Within GGA-PBE, CoPd intermetallic in Pm (+4.5% shear strain between [001] and [010]) is found to have a net magnetic moment of 1.07 μB per atom. Experimentally, unstrained CoPd (phase not stated) has a saturation moment per atom of 1.16 μB.